Simulation summary

Sr3Rh4Zn4 (I-43m); r2SCAN; mean Bader basin volume V_Bader of Sr 20.0 Å³; mean Bader basin volume V_Bader of Rh 22.7 Å³; mean Bader basin volume V_Bader of Zn 20.2 Å³
Y8Bi3Te4Se (R-3m, rhombohedral); r2SCAN+rVV10; mean energy of the filled tellurium 5s states measured from the Fermi level -12.80 eV; number of 5p electrons per tellurium atom in filled states 4.5; mean energy of the filled tellurium 5p states measured from the Fermi level -4.48 eV; number of 4p electrons per selenium atom in filled states 4.6; mean energy of the filled selenium 4p states measured from the Fermi level -5.16 eV
LaInS2 (P63/mmc); r2SCAN+rVV10; number of 5d electrons per lanthanum atom in filled states 1.8; number of 4f electrons per lanthanum atom in filled states 0.2; normalized first moment of the occupied La 4f projected density of states about the VBM -1.96 eV; number of 5s electrons per indium atom in filled states 1.9; normalized first moment of the occupied In 5s projected density of states about the VBM -2.93 eV; number of 5p electrons per indium atom in filled states 0.9
LaMg5Rh2 (Immm, orthorhombic); r2SCAN; free-carrier plasma frequency 4.44 eV; Fermi velocity vF (rms) 6.14 ×10⁵ m/s; interconnect figure of merit ρλ 16.2 ×10⁻¹⁶ Ω m²; min. plasma freq. 4.23 eV; maximum plasma energy ħω_p 4.76 eV; resistivity–mean free path product along the best axis 13.7 ×10⁻¹⁶ Ω m²
Ca2IrCu3Sn4 (P-4m2, tetragonal); r2SCAN; Ca-site Vzz -0.52 ×10²¹ V/m²; η of the EFG at Ca 0.21; magnitude of CQ(Ca) 0.512 MHz; highest nuclear quadrupole resonance frequency of calcium 0.109 MHz
TiNb2Te4 (C2/m, monoclinic); HSE06; theoretical band gap 0.00 eV
TaNb3Mo (Cm, monoclinic); r2SCAN; imaginary part of the interband dielectric function at 0.5 eV 126; imaginary part of the interband dielectric function at 0.75 eV 49; imaginary part of the interband dielectric function at 1 eV 23; imaginary part of the interband dielectric function at 1.25 eV 19; imaginary part of the interband dielectric function at 1.5 eV 20; imaginary part of the interband dielectric function at 2 eV 22
Ni2MnGeO6 (R3, rhombohedral); r2SCAN+U; Curie temperature 95 K; magnetic ordering temperature in the mean-field approximation 145 K; TCW -68 K; bandwidth of the spin-wave dispersion 37 meV